Calculated properties

bond scission in SiClF* yielding SiCl* + F* on Si-terminated HfSi(210) (axes chosen so that b < c < a) / optB88-vdW//rev-vdW-DF2 (remark: not checked against measurements) / ΔE_rxn (species adsorbed separately) -0.29 eV
the reaction H2O2* → OOH* + H* on Rh(111) precovered with 11.9 O per nm², 1.01 nm² cell / optB88-vdW//rev-vdW-DF2 (remark: not checked against measurements; the layer rearranges into a higher form than its reference, and a lower one may exist; an adsorbed state may be short-lived) / ΔE_rxn (species adsorbed separately) 1.08 eV
α-cristobalite SiO2(101) surface with 4.9 single silanol groups/nm², reaction O-SiMe(NMe2)2* + H2O → O-SiMe(NMe2)(OH)* + HNMe2 (co-reactant's ligand exchange; following O-H* + SiMe(NMe2)3 → O-SiMe(NMe2)2* + HNMe2; the grafted Si is bonded to one O of the surface), computational cell spanning 1.63 nm^2 / RPBE//r2SCAN+rVV10 (remark: not checked against measurements; the by-product is still bonded) / energy change on going from infinitely separated reactants to surface-bound products, before any desorb 0.71 eV
reaction Al(dmap)I2* → Al(dmap)I* + I* on Al-terminated NiAl(100), dmap: 1-dimethylamino-2-propoxide / rev-vdW-DF2 (remark: this method puts whole depositions too far uphill) / ΔE_rxn (species adsorbed separately) -0.29 eV
elementary step C2H4* → CH2CH* + H* on the Al/Cu-terminated η2-CuAl(001) surface, with cell axes ordered b < c < a / r2SCAN+rVV10//rev-vdW-DF2 (remark: not checked against measurements) / ΔE_rxn (species adsorbed separately) 1.00 eV
decomposition of adsorbed acetylacetonate into CH3C(O)CHC(CH2)O* and H* on Al-terminated Ni2Al3(10-11), acac: acetylacetonate / r2SCAN+rVV10//rev-vdW-DF2 (remark: not checked against measurements) / ΔE_rxn (species adsorbed separately) -0.73 eV
the reaction SiHCl3* → SiHCl2* + Cl* on Si-terminated NbSi2(10-12) precovered with 3.9 N(CH3)2 per nm², 1.53 nm² cell / r2SCAN+rVV10//rev-vdW-DF2 (remark: not checked against measurements; the surface itself rearranges; the layer rearranges into a higher form than its reference, and a lower one may exist) / ΔE_rxn (species adsorbed separately) -0.24 eV
the reaction CHC* → CH* + C* on Si/Ti-terminated C54-TiSi2(131) (axes a < b < c) / rev-vdW-DF2 (remark: not checked against measurements; the surface itself rearranges) / ΔE_rxn (species adsorbed separately) 0.12 eV
decomposition of *HCOOH to *HCO and *OH on C2H5-modified Ru(0001) (C2H5 coverage 4.9 nm⁻²), periodic surface cell of 1.02 square nanometres / RPBE//rev-vdW-DF2 (remark: not checked against measurements; the layer has a lower arrangement that the search missed; the search may have missed a lower arrangement of the layer) / ΔE_rxn (species adsorbed separately) 0.01 eV
SiF2I* → SiFI* + F* on Si/Ti-terminated Ti5Si3(0001) / r2SCAN+rVV10//rev-vdW-DF2 (remark: not checked against measurements; run without spin, with rev-vdW-DF2's change with spin added; the program warned about an electronic state) / ΔE_rxn (species adsorbed separately) -1.08 eV
HI(ads) → H(ads) + I(ads) on Ir(111) with 5.8 I atoms per nm² preadsorbed, periodic surface cell of 1.03 square nanometres / optB88-vdW//rev-vdW-DF2 (remark: not checked against measurements) / ΔE_rxn (species adsorbed separately) -0.87 eV
P-doped silica glass (PSG, atomic P/Si = 1/8, Si32P4O74 supercell), reaction P-O + CH3OH → P-OCH3 + H-O of one molecule with one P-O bond, one bond chosen as representative, 1.58 Å long, coordination 4 O at the attacked P and 2 P at the leaving O, angle at that O 132° / r2SCAN on r2SCAN+rVV10 geometries (remark: the same calculation in r2SCAN+rVV10 missed its lab check on reaction energies; the glass is a bond-switching model) / overall reaction energy from the free gas molecule and guest-free glass to the product (negative if downhill) 0.30 eV
the reaction Zr(CH3CH(CH2)CH3)Br3* → ZrBr3* + CH3CH(CH2)CH3* on Al-terminated D023-ZrAl3(110) / r2SCAN+rVV10//rev-vdW-DF2 (remark: this method puts whole depositions too far uphill) / ΔE_rxn (species adsorbed separately) 0.43 eV
reaction Al(N(CH3)2)Cl* → AlCl* + N(CH3)2* on Al/Cu-terminated θ-CuAl2(101) / optB88-vdW//rev-vdW-DF2 (remark: this method puts whole depositions too far uphill) / ΔE_rxn (species adsorbed separately) 0.29 eV
reaction Co(tmeda)Cl* → CoCl* + tmeda* on Co/Si-terminated CoSi2(110), tmeda: tetramethylethylenediamine / rev-vdW-DF2 (remark: this method puts whole depositions too far uphill) / ΔE_rxn (species adsorbed separately) -0.68 eV
amorphous-state AlOF, ligand transfer F* + AlH(CH3)2 → H* + AlF(CH3)2, which hands H to a top Al atom (originally bonded to 4 F and 2 O), in-plane supercell area: 1.39 nm2 / RPBE//r2SCAN+rVV10 (remark: not checked against measurements; one site of one small amorphous model; the ligand ends on another atom; the starting site has a lower form) / energy of the separated products relative to the most strongly bound state found 0.98 eV
hydroxylated wz-ZnO(0001) with 5.6 bridging OH per nm², reaction O-H* + O-Zn(OH)* → (O)2Zn* + H2O (condensation; following O-H* + ZnMe2 → O-ZnMe* + CH4 and then O-ZnMe* + H2O → O-Zn(OH)* + CH4; the grafted Zn is bonded to one O and one OH of the surface), 1.08 nm² simulation cell / RPBE//r2SCAN+rVV10 (remark: not checked against measurements; may be largely strain; the polar slab has an unscreened field) / reaction energy to the separated products 1.54 eV / ΔE_rxn (adsorbed products, before desorption) 0.97 eV / energy cost of desorbing the gaseous product from the surface 0.57 eV
Si0.5Ge0.5(100)-(2×1), with one F on each dimer atom, etch step F(g) → F (on its neighbour Si), with none of the surface's bonds parted (the first reaction of F• near the Ge-Si back bond of (*Ge)(*Si)GeF2; once the site has reacted with 1 F2), near the site: one Si atom starts bonded to Si at 2.34, Si at 2.36, Si at 2.38, Ge at 2.40 Å, 1.22 nm² cell / HSE06-D3(BJ)//r2SCAN+rVV10 (remark: not checked against measurements; its electronic state is in doubt; one random arrangement of the alloy) / ΔE_rxn (separated reactants → product) -2.60 eV
chlorinated monoclinic HfO2(-111) surface at a Cl coverage of 9.2 nm⁻², ligand transfer Cl* + HCOOH → HCOO* + HCl, which hands HCOO to a top Hf atom (originally bonded to 4 O and 3 Cl), in-plane supercell area: 1.31 nm2 / ωB97M-V//r2SCAN+rVV10 (remark: not checked against measurements; a far lower form of the product probably exists; includes the strain of a crowded layer) / E(adsorbed products) − E(separated reactants) 0.61 eV
ZnSnO3 with an amorphous structure, reaction Zn-O + HF → Zn-F + H-O of one molecule with one Zn-O bond, for one 1.93 Å bond taken as typical, with O (coordinated to 3 Zn and 1 Sn, at 110°, 119° and 126° to the bond) displaced from the attacked Zn (4-fold coordinated by O) / r2SCAN on r2SCAN+rVV10 geometries (remark: the same calculation in r2SCAN+rVV10 missed its lab check on reaction energies; a learned potential made the glass; other bonds change too; the search is unsure in glasses with a metal; the molecule falls apart with no barrier; the attacked bond doesn't fully break) / overall reaction energy from the free gas molecule and guest-free glass to the product (negative if downhill) -0.41 eV
AlH3Cl* → AlH2Cl* + H* on Al/Ru-terminated RuAl(110) / optB88-vdW//rev-vdW-DF2 (remark: this method puts whole depositions too far uphill) / ΔE_rxn (species adsorbed separately) -1.06 eV
Ge(110), with one H on each top Ge atom, etch step (*Ge)(*GeH)2GeI + I2(g) → (*Ge)(*GeH)GeI2 + *GeHI (I2 breaking the Ge-Ge chain bond), 1.36 nm² cell / RPBE//r2SCAN+rVV10 (remark: not checked against measurements; a ligand bridges two atoms, which the equation doesn't show; other bonds change too) / ΔE_rxn (separated reactants → product) 1.32 eV
the reaction Hf(NH)F2* → HfF2* + NH* on Hf/N-terminated HfN(100) / r2SCAN+rVV10//rev-vdW-DF2 (remark: this method puts whole depositions too far uphill) / ΔE_rxn (species adsorbed separately) 1.37 eV
chlorinated rutile TiO2(110) surface with 2.6 terminal and 2.6 bridging Cl atoms per nm², etch step *TiCl2 + HCl(g) → *TiCl2-Cl + H (on 1 O), where Cl is shared with Ti (HCl splitting its H-Cl bond), site with one Ti initially coordinated to four O (1.83, 1.84, 1.96, 2.01 Å) and two Cl (2.47, 2.50 Å), 1.15 nm² surface cell / r2SCAN+rVV10 (remark: not checked against measurements; includes the strain of a crowded layer; other bonds change too; sensitive to the slab's thickness; the product isn't quite the equation's) / ΔE_rxn (separated reactants → product) -0.27 eV